DFT results

Q: What does DFT (r2SCAN) give for trigonal ordered K0.5Li0.5InSb in P3m1, no. 156?
A: The formation energy is -0.48 eV/atom.

Q: What does r2SCAN+rVV10 give for ThMgH6 in R-3m?
A: The magnetic moment is 0.00 μB/atom.

Q: What does hybrid DFT (HSE06) give for trigonal CsSnSiH in P3m1, no. 156?
A: The magnetic moment is 0.00 μB/atom.

Task: estimate the r2SCAN+rVV10 result for orthorhombic potassium aurate in Pmmm, no. 47.
Answer: formation energy -0.94 eV/atom

Q: What does DFT (r2SCAN) give for tetragonal Sr(PF6)Cl in P4/nmm, no. 129?
A: The electronic permittivity by r2SCAN is 2.20.

Task: estimate the phonons alone in PBEsol, at 300 K result for tetragonal ScAsTe in P4/nmm, no. 129.
Answer: mean free path of electrons at 300 K 6.3 nm

Task: estimate the r2SCAN+rVV10 result for 1T-ZrS2 in P-3m1.
Answer: density-of-states mass of the electrons 2.12 mₑ, electron mass in the lightest direction 0.55 mₑ, electron mass in the heaviest direction 2.07 mₑ, electrons' distance to the next band at their edge 2.35 eV, density-of-states mass of the holes 2.90 mₑ and hole mass in the lightest direction 0.34 mₑ

Task: estimate the hybrid DFT (HSE06) result for rhombohedral TlZn(CN)3 in R-3c, no. 167.
Answer: computed band gap 4.81 eV

Task: estimate the DFT (r2SCAN) result for ScCuSn in P63mc.
Answer: volume 19.1 Å³/atom

Q: What does DFT (PBEsol) give for tetragonal ditantalum silicide in I4/mcm, no. 140?
A: The resistivity at 300 K is 37.3 μΩ cm.
In the lab, it shows a resistivity of 124 μΩ cm (293 K).

Task: estimate the r2SCAN+D4 result for trigonal Al2GeSe3Br2 in P-3m1, no. 164.
Answer: magnetic moment 0.00 μB/atom

Q: What does r2SCAN+rVV10 give for monoclinic CuIn2S3I in Cm, no. 8?
A: The density is 4.82 g/cm³, the energy above competing phases is 51 meV/atom and the cohesive energy is 3.49 eV/atom.